At the HSE06 level, the Va_O–S_O pair in baddeleyite-type hafnia (charge +1, spin 1/2, on the O site with 3 Hf at a mean 2.08 Å and the O site with 3 Hf at a mean 2.08 Å, about C1 symmetry, nucleus: Hf with 7 O at 2.04 to 2.24 Å, 3.89 Å from the atom with the most spin) (remark: hardly checked against measurements for such a metal; the orbital term is left out, and may be large; the isotropic part lacks core polarization) shows an isotropic hyperfine coupling constant of ¹⁷⁷Hf of 13.2 MHz and a ¹⁷⁷Hf anisotropic hyperfine parameter b (A∥ = a + 2b) of -0.34 MHz.